Simulation summary

compound & space group & case & functional & remark & result \\
\hline
α-quartz SiO$_{2}$ & P3$_{2}$21, no. 154 & Si vacancy paired with H in an interstitial position, charge -3 & r2SCAN & - & Bader charge of Si (one atom 4.6 Å from the defect's centre) 3.21 e; Bader charge of O (one atom 4.6 Å from the defect's centre) -1.61 e; Bader charge of O (one atom 4.8 Å from the defect's centre) -1.61 e; Bader charge of Si (one atom 5.5 Å from the defect's centre) 3.18 e; Bader charge of O (one atom 6.1 Å from the defect's centre) -1.60 e \\
vapor-phase conversion of MoOCl$_{4}$ and SiH$_{2}$Cl$_{2}$ into MoH(O)Cl$_{3}$ and SiHCl$_{3}$ by exchange of ligands & - & - & r²SCAN-D4//ωB97X-D3(BJ) & not checked against measurements & activation enthalpy at 298 K (from separated reactants, singlet path) 70.1 kJ/mol \\
Ga-Zn-O in the amorphous phase (Ga:Zn at. ratio 2:1) & - & Zn atom (neighbours O at 1.96, 2.00, 2.06, 2.11 and 2.17 Å; nearest metal Ga at 2.75 Å; 3.37 Å from the defect) at an O vacancy (charge +2; the missing O was bonded to 3 Ga; nearest metals Ga at 2.4 Å, Ga at 2.5 Å, Ga at 2.6 Å, Ga at 2.8 Å and Zn at 3.0 Å) & r²SCAN ΔSCF & not checked against measurements; a learned potential made the glass; includes a lasting rearrangement of the glass; without the cell's charged background, about 0.2 eV higher per unit of positive charge & core-level Zn 2p binding-energy shift (relative to its element's mean in the defect-free film) -0.42 eV \\
single-layer In$_{2}$S$_{3}$ with an α-In$_{2}$Se$_{3}$-type structure & - & at -2% biaxial strain, relaxed from a polar start, fourfold metal below and sixfold above & r2SCAN & not checked against measurements; another form is lower than the polar one & valence band maximum relative to the vacuum above -7.309 eV; conduction band minimum relative to the vacuum above -5.635 eV \\
In-Ga-O in the amorphous phase (In:Ga at. ratio 1:5) & - & O atom (neighbours Ga at 1.85 Å (which has 4 O), Ga at 1.85 Å (4 O), In at 2.13 Å (4 O); 2.86 Å from the defect) at an O vacancy (charge +1; the missing O was bonded to 1 In and 2 Ga; nearest metals Ga at 1.8 Å, In at 2.0 Å, Ga at 2.5 Å, Ga at 3.4 Å and Ga at 3.5 Å) & LAK on r²SCAN geometries & a learned potential made the glass & net s spin on the atom (in its PAW sphere) 0.009 electrons; net p spin on the atom (in its PAW sphere) 0.059 electrons \\
SiHN(C(CH3)(NCH3))(CH3) adsorbed on Ni(111) & - & - & RPBE//rev-vdW-DF2 & the same calculation in rev-vdW-DF2 missed its lab check & formation energy (against CH4(g), NH3(g), SiH4(g) and H2(g)) 4.69 eV \\
gaseous Fe(OH) & - & name: hydroxoiron & binary-encounter-Bethe (BEB) theory on Hartree-Fock orbitals with an ωB97M-V threshold & not checked against measurements; Hartree-Fock's electronic state may differ from DFT's; a ground state's spin is unsure & peak total electron-impact ionization cross section 5.43 Å²; electron energy at the peak of the ionization cross section 82 eV \\
wurtzite Zn$_{0.67}$Mg$_{0.33}$O doped with Sc (4.17% of cation sites), charge-compensated by cation vacancies (2.08% of cation sites) & - & stress-free, one quasi-random Zn29Mg16Sc2O48 cell, single domain & HSE06 & the same calculation in r2SCAN+rVV10 missed its lab check; functionals disagree widely & piezoelectric constant d33 38.1 pm/V; piezoelectric constant d33,f of a clamped film (along c) 20.50 pm/V \\
ordered inverse spinel Zn$_{2}$SnO$_{4}$ & P4$_{1}$22, no. 91 & Sr dopant on a Sn site & HSE06 & a charge may not be stable & emission width at 300 K (electron capture at charge -1) 0.63 eV \\
BN & F$\bar{4}$3m, no. 216 & substitutional Fe on the B site at the (111) intrinsic stacking fault, charge 0 & r2SCAN & - & magnetic moment of Fe (on the site nearest the fault plane) 0.74 μB; magnetic moment of Fe (far from the fault) 3.67 μB \\
gas-phase reaction Al(CH3CH(CH2)CH3)2(acac) → Al(CH3CH(CH2)CH3)2 + acac & - & acac: acetylacetonate & a collision-limit estimate on r²SCAN-D4//PBE0-D3(BJ) with Lindemann falloff & not checked against measurements & log10 of an upper bound on the rate constant in s⁻¹ (300 °C, in 100 Pa of N2) -29.1 \\
HNMe2 adsorbed on fluorinated monoclinic HfO2(001), with 7.6 bridging F per nm² & - & coverage 0.95 per nm², intact & RPBE-D3//r²SCAN+rVV10 & not checked against measurements; one of several forms of this termination; the surface is metastable, as it has a lower form & adsorption energy (negative if bound) -1.52 eV \\
a-TiSi$_{2}$O$_{6}$ & - & reaction Ti-O + H2O → Ti-OH + H-O of one molecule with one Ti-O bond, at one 2.18 Å bond picked for a low transition state and for a low product, with the attacked Ti bonded to 6 O, and the leaving O to 3 Ti at angles of 92° and 98° to the bond & r²SCAN+rVV10 & this method missed its lab check on reaction energies; a learned potential made the glass; other bonds change too; the search is unsure in glasses with a metal & reaction energy (from the free gas and the empty glass, negative if favourable) -1.66 eV \\
P42/nmc tetragonal Hf$_{0.5}$Zr$_{0.5}$O$_{2}$ containing 6.25% germanium on the metal sites & - & clamped to the polar phase's (111) plane at +1% biaxial strain, in its own lowest orientation, one quasi-random Hf15Zr15Ge2O64 cell & r²SCAN+rVV10 & this method missed its lab check; the tetragonal cell is distorted, and is tetragonal only on average & mean static permittivity (at fixed strain) 35.5; static permittivity normal to the film (at fixed strain, with its fourfold axis at about 55° to the film's normal) 34.6; lowest principal static permittivity (at fixed strain) 19.1; middle principal static permittivity (at fixed strain) 41.1; highest principal static permittivity (at fixed strain) 46.2 \\
SiCl$_{3}$/Co(0001) adsorption system & - & - & RPBE//rev-vdW-DF2 & the same calculation in rev-vdW-DF2 missed its lab check & formation energy (against HCl(g), SiH4(g) and H2(g)) -2.42 eV \\
the gas-phase reaction SiF3(NHtBu) → SiF3(NH2) + Me2C=CH2 & - & - & PBE0-D3(BJ) & - & magnitude of the transition state's imaginary frequency 1376 cm-1; C-H distance in the transition state (breaking bond) 1.232 Å; N-C distance in the transition state (breaking bond) 2.353 Å; N-H distance in the transition state (forming bond) 1.569 Å \\
Si(100)-2×1:H, with a single H on every dimer atom & - & reaction SiMe3(NMe2) → SiMe3* + NMe2* (opening one of the surface's Si-Si bonds; SiMe3(NMe2) = (dimethylamino)trimethylsilane), 1.18 nm² cell & optB88-vdW//r²SCAN+rVV10 & not checked against measurements & reaction energy (from the separated reactants to the adsorbed products) -0.21 eV \\
otherwise H-covered GaN(0001) & - & reaction NH3(g) + C2H5* → NH2* + C2H6(g) (exchange with a surface group; the molecule's H atom bonds to the surface group's C atom, and the rest of the molecule stays on the surface) at a surface Ga atom, H on three top atoms in four, a neighbouring Ga bears H, 1.05 nm² cell & transition-state theory on r²SCAN+rVV10 & not checked against measurements & log10 of the rate of crossing the barrier in s⁻¹ (from the gas at 1 Torr, per free site, 700 °C) 2.5; log10 of the rate of crossing the barrier in s⁻¹ (from the gas at 1 Torr, per free site, 900 °C) 2.5; log10 of the rate of crossing the barrier in s⁻¹ (from the gas at 1 Torr, per free site, 1100 °C) 2.5; log10 of the rate constant of crossing the barrier in s⁻¹ (from the adsorbed state, 700 °C) 3.6; log10 of the rate constant of crossing the barrier in s⁻¹ (from the adsorbed state, 900 °C) 5.1; log10 of the rate constant of crossing the barrier in s⁻¹ (from the adsorbed state, 1100 °C) 6.2 \\
InGaZnO4 (R3m) with Si on 11.1% of the In sites (1.4×10²¹ cm⁻³) & - & crystal with Ga and Zn in separate layers, periodic array of neutral dopants, at the undoped r2SCAN lattice, no spin-orbit coupling & TASK on r²SCAN geometries & not checked against measurements & shift of the valence band edge on doping (aligned at the host's cores) 0.018 eV; spectral weight kept by the valence band edge 96 %; share of the valence band edge on Si 0.0 %; shift of the conduction band edge on doping (aligned at the host's cores) -0.155 eV; spectral weight kept by the conduction band edge 98 %; share of the conduction band edge on Si 1.5 % \\
amorphous Al$_{2}$O$_{3}$ surface bearing 7.2 OH groups per nm² & - & MoOF4 adsorbed on a full inhibitor layer of aniline (bound by aniline + OH* → C6H6N* + H2O; 4.5 per nm²), 1.11 nm² cell, gas at 10 Pa & transition-state theory on HSE06-D3(BJ)//r²SCAN+rVV10 & not checked against measurements; one patch of a glass that a learned potential made; the slab has a lower form; with estimated vibrations & log10 of the equilibrium fractional coverage by the intact molecule, ignoring reactions (400 °C) -10.3 \\
ScRuSi & Pnma & r2SCAN structure, axes b < a < c & HSE06 + Boltzmann transport with a constant relaxation time & the same calculation in r2SCAN missed its lab check on Hall coefficients for a constant mean free path; so anisotropic that a polycrystal's value can lie far from the mean & ordinary weak-field Hall coefficient at 295 K (negative if electron-like) (field along a) 0.464 ×10⁻¹⁰ m³/C; ordinary weak-field Hall coefficient at 295 K (negative if electron-like) (field along b) 4.32 ×10⁻¹⁰ m³/C; ordinary weak-field Hall coefficient at 295 K (negative if electron-like) (field along c) 3.06 ×10⁻¹⁰ m³/C; ordinary weak-field Hall coefficient at 295 K (negative if electron-like) (averaged over directions) 2.61 ×10⁻¹⁰ m³/C \\
gas-phase reaction Ru(C2H5)Cp(CO)2 + SiH(NH2)3 → RuHCp(CO)2 + Si(NH2)3(CH2CH3) & - & second reactant: a molecular model of a hydride on nitride; surface modeled: silicon nitride & transition-state theory with Eckart tunneling on ωB97M-V//ωB97X-D3(BJ) & not checked against measurements; part of the path wasn't followed, so the barrier may be higher & log10 of the rate constant in cm³ molecule⁻¹ s⁻¹ (100 °C, high-pressure limit) -40.6; log10 of the rate constant in cm³ molecule⁻¹ s⁻¹ (200 °C, high-pressure limit) -35.4; log10 of the rate constant in cm³ molecule⁻¹ s⁻¹ (300 °C, high-pressure limit) -32.0; log10 of the rate constant in cm³ molecule⁻¹ s⁻¹ (400 °C, high-pressure limit) -29.5 \\
amorphous Ga-Zn oxide (Ga:Zn = 5:1) & - & Ga atom (bonded to 5 O at 1.89 to 1.97 Å) (the higher in coupling of 2 such), defect-free, quenched sample 1 & r2SCAN & such values missed their lab check; a learned potential made the glass & quadrupole coupling C_Q of ⁷¹Ga 13.6 MHz; field-gradient asymmetry η 0.56 \\
pristine Cu(111) & - & C atom (bonded to 3 H and C; one of 2 alike) of intact adsorbed iPrOH, coverage 1.14 per nm² & r²SCAN on r²SCAN+rVV10 geometries & - & Bader charge of C (ground state) 0.04 e; range of the initial-state C 1s shifts over the like atoms (highest less lowest) 0.24 eV \\
gas-phase reaction WF5(NMe2) → WF5 + NMe2 & - & - & a collision-limit estimate on ωB97M(2)//PBE0-D3(BJ) & not checked against measurements & log10 of an upper bound on the high-pressure rate constant in s⁻¹ (200 °C) -14.1; log10 of an upper bound on the high-pressure rate constant in s⁻¹ (300 °C) -8.2; log10 of an upper bound on the high-pressure rate constant in s⁻¹ (400 °C) -4.0 \\
single Mo adatom on Mo(110), with half a layer of O in threefold hollows (2×1) & - & - & RPBE & the same calculation in r2SCAN+rVV10 missed its lab check on barriers; a lower route may have been missed; a lower site may have been missed; the adatom is metastable, as it's lower once it enters or rearranges the surface; it may sink or react before it hops & hopping diffusion barrier in the easiest direction 1.061 eV; hopping diffusion barrier in the second easiest direction 1.227 eV \\
gaseous Ti(NH2)2 & - & name: diamidotitanium & ωB97M-V without VV10//ωB97X-D3(BJ) & not checked against measurements & mean static electronic polarizability 12.3 Å³ \\
Ge(110) surface with its remaining dangling bonds terminated by H & - & reaction AsH2C(CH3)3(g) → AsHC(CH3)3* + H* (dissociative adsorption) at two bonded surface atoms (bare Ge and bare Ge), 1.36 nm² cell & rev-vdW-DF2//r²SCAN+rVV10 & not checked against measurements & adsorption energy before reaction (negative if bound) -0.85 eV; reaction energy (from the separated reactants to the product) -1.24 eV \\
surface reaction TiNI(ads) → TiI(ads) + N(ads) on TiN(100) with mixed N/Ti termination & - & - & r²SCAN+rVV10//rev-vdW-DF2 & the same calculation in rev-vdW-DF2 missed its lab check & activation barrier from the adsorbed reactant 3.30 eV \\
aqueous-phase Si–O bond scission by HF + H$_{3}$O⁺ in the SiO$_{2}$ model cluster Si(OSiH$_{3}$)(OH)$_{2}$-OH & - & 3 further explicit waters, etchant at 1 mol/L, its parts already together, associative path & ωB97M-V/SMD//B3LYP-D4 & this method missed its lab check & electronic energy of the reactant complex relative to the separated reactants -37.4 kJ/mol; electronic energy of the first transition state relative to the separated reactants (Si-F forms and 3 H transfers) -10.5 kJ/mol; electronic energy of the intermediate relative to the separated reactants (adduct) -64.7 kJ/mol; electronic energy of the second transition state relative to the separated reactants (Si-O breaks) -52.4 kJ/mol; electronic energy of the product complex relative to the separated reactants -77.6 kJ/mol \\
(301)[010] symmetric tilt GB in C11b-structure WSi$_{2}$ & - & - & r²SCAN + Landauer transport & this method missed its lab check on pure metals' clean boundaries; may not be converged; sensitive to the cell, as the crystal has few channels & specific resistance 12.1 fΩ m²; mean electron reflection probability 61.7 %; Landauer conductance per area 0.05110 ×10¹⁵ S/m² \\
amorphous 1:3:2 indium-gallium-zinc oxide & - & O atom (bonded to 2 Ga and 1 Zn; 2.68 Å from the defect) at an O vacancy holding one H (charge +1; as H on metal; the missing O was bonded to 1 In, 1 Ga and 2 Zn; nearest metals Ga at 1.7 Å, Zn at 2.1 Å, Zn at 2.3 Å, In at 2.8 Å and Ga at 3.5 Å) & HSE06 on r²SCAN geometries & such values missed their lab check; a learned potential made the glass & quadrupole coupling C_Q of ¹⁷O 5.20 MHz \\